Simulation summary

Calculations on S on O's site near the interface of amorphous Al2O3 on monolayer MoS2 (distance to interface 1 = 1.0 Å, in a-Al₂O₃, Al coordination number 3) with HSE06+D3(BJ) (remark: one site in one model; a metastable level; includes a wider rearrangement of the stack; not converged with the cell's size; this method missed its lab check) yield a trap energy ET − EV for the +1/0 transition, with respect to the a-Al₂O₃ valence band of 1.07 eV and a thermodynamic transition level (+1/0), energy below the conduction band minimum of amorphous Al₂O₃ of 4.37 eV.
With binary-encounter-Bethe (BEB) theory on Hartree-Fock orbitals with an ωB97M-V threshold, we obtain for gaseous SOF2 (name: thionyl fluoride) (remark: not checked against measurements) a total EI cross section (200 eV) of 4.98 Å², a total EI cross section (500 eV) of 3.27 Å² and a total EI cross section (1000 eV) of 2.07 Å².
With B2GP-PLYP-D3(BJ)//ωB97X-D3(BJ), we obtain for gaseous MoO2F2 (name: difluorodioxomolybdenum) (remark: not checked against measurements; spin-contaminated) an IP_vert of 13.01 eV and an adiabatic IE of 12.55 eV.
With LAK, we obtain for BaMg2Si2 in I4/mmm (r2SCAN structure) a ρ₀λ product along a (constant mean free path approximation) of 76.5 ×10⁻¹⁶ Ω m², a c-axis ρ₀λ figure of merit in the constant-mean-free-path approximation of 106 ×10⁻¹⁶ Ω m² and a resistivity times electron mean free path (same λ for all states, from the directional mean of the conductivity) of 84.4 ×10⁻¹⁶ Ω m².
Calculations on a 2-atom Mo cluster on bare rutile TiO2(110) (lowest form found, unreacted with the surface) with rev-vdW-DF2 (remark: the same calculation in r2SCAN+rVV10 missed its lab check; depends on the slab's thickness) yield a cluster binding energy per atom vs. separated adatoms on the surface (positive = bound) of 0.91 eV, an adatom detachment energy (one atom, final state an isolated adatom) of 1.82 eV, an E_f/atom, referenced to the bulk metal of 2.81 eV and an average energy per atom needed to remove all atoms of the cluster from the surface to vacuum as free atoms of 3.95 eV.
Calculations on AlF₂ on Al-terminated RuAl(100) with optB88-vdW//rev-vdW-DF2 (remark: the same calculation in rev-vdW-DF2 missed its lab check) yield a formation energy w.r.t. Al(s) + HF(g) + H₂(g) of -4.08 eV.
Calculations on diffusion of the Al vacancy along the Σ9 (221)[1-10] symmetric tilt grain boundary in CsCl-type NiAl with r²SCAN (remark: not checked against measurements) yield a barrier height for diffusive migration along [11̄0] of 1.39 eV, a barrier height for diffusive migration along [114̄] of 1.75 eV, a lowest-direction migration energy relative to bulk of -0.60 eV and a migration barrier in the easiest direction minus the bulk's, plus the segregation energy of -0.90 eV.
Calculations on zinc incorporated on the germanium sublattice in rutile germanium dioxide (most stable geometry for each charge state) with DD-r²SCAN (remark: the supercell may bias an open shell's anisotropy; not checked against measurements) yield a lowest principal value of the force dipole tensor at defect charge q = -1, Fermi level at the top of the valence band (positive when it dilates the crystal) of 5.5 eV, an intermediate principal value of the elastic dipole tensor (positive = expansive) for charge state -1, Fermi level at the VBM of 6.5 eV and a maximum eigenvalue of the elastic dipole tensor Pij for q = -1 and EF = E_VBM (positive = expansive) of 13.7 eV.
Calculations on an N atom (bonded to 2 C and Si, and to Hf of the surface) of intact adsorbed SiMe3(NMe2) on clean m-HfO₂(1̄11) (at a coverage of 0.76/nm²) with PBEsol ΔSCF on r²SCAN+rVV10 geometries (remark: not checked against measurements) yield a N 1s core-electron binding energy (CEBE) relative to that of N with 2 C and one Si as bonded neighbours in the free Me3SiNMe2 molecule of 0.61 eV.
Calculations on a Zn atom (neighbours O at 1.95, 1.99, 2.00, 2.07 and 2.46 Å; nearest metal Ga at 2.94 Å; 2.47 Å from the defect) at interstitial H (charge +1; as a hydroxyl; nearest metals Zn at 2.5 Å, Ga at 2.5 Å, In at 2.6 Å, In at 2.8 Å and In at 2.9 Å) in a-In–Ga–Zn–O with cation ratio In:Ga:Zn = 3:1:2 with r²SCAN (remark: such values missed their lab check; a learned potential made the glass) yield an electric quadrupole interaction constant C_Q(⁶⁷Zn) of 27.4 MHz and an EFG tensor asymmetry of 0.45.
Calculations on the reaction O-H* + HfCp(NMe2)3 → O-Hf(C5H5)(NMe2)2* + HNMe2 (HfCp(NMe2)3 = (cyclopentadienyl)tris(dimethylamido)hafnium) at a full inhibitor layer of (dimethylamino)trimethylsilane (bound by SiMe3(NMe2) + H* → SiC3H9* + C2H7N; 2.8 per nm²), less one molecule per cell, on amorphous SiO2 with 4.1 OH per nm² (1.45 nm² cell, gas at 10 Pa) with transition-state theory on optB88-vdW//r²SCAN+rVV10 (remark: not checked against measurements; one patch of a glass that a learned potential made; the slab has a lower form; with estimated vibrations) yield a log10 of the net rate per site in s⁻¹ at 150 °C, ignoring competing reactions of 4.1, a log10 of the net rate per site in s⁻¹ at 250 °C, ignoring competing reactions of 3.5 and a log10 of the net rate per site in s⁻¹ at 350 °C, ignoring competing reactions of 2.5.
Calculations on the gas-phase dissociative electron attachment e⁻ + MeN=CH2 → CH3NCH + H⁻ (parent molecule: N-methylmethanimine) with PBE0-D3(BJ)//ωB97X-D3(BJ) (remark: not checked against measurements) yield a thermochemical threshold at 0 K of 3.39 eV.